[r2SCAN] (113)-oriented Ag3Au8 surface [C2/m]: E_surf = 0.90 J/m²
[r2SCAN+rVV10] CsRbSc2O4 [P4mm]: calculated band gap = 4.05 eV
[r2SCAN+U+rVV10] (010)-oriented NaNi2GaO6 surface [Pmm2], spin-restricted: E_surf = 0.25 J/m²
[HSE06] Cd3AsI3 [Cmc21]: calculated smallest direct gap = 2.01 eV
[r2SCAN+rVV10] SrAu2S2 [I41/amd]: average volume per atom = 23.7 Å3/atom
[r2SCAN] half-Heusler HfIrAs [F-43m]: bulk elastic modulus = 175 GPa
[r2SCAN] BaLaRhTiO6 [P21/m]: magnetic moment = 0.00 Bohr magnetons per atom
[PBEsol] KCu5Si3 [Cmcm], (131) surface: E_surf = 1.08 J/m²
[r2SCAN] Co2HfGe [Cmcm]: D_calc = 10.83 g/cm3, energy above the lowest-energy combination of other phases = 47 meV/atom, cohesive energy = 5.36 eV per atom
[r2SCAN+rVV10] BiGe4Te5 [Immm]: calculated band gap = 0.00 eV
[r2SCAN] K2Gd4MgHf2O12 [C2/c]: calculated band gap = 4.05 eV
[r2SCAN] LaWO4 [Cmc21] (remark: the magnetic order is undecided): magnetic moment = 0.03 Bohr magnetons per atom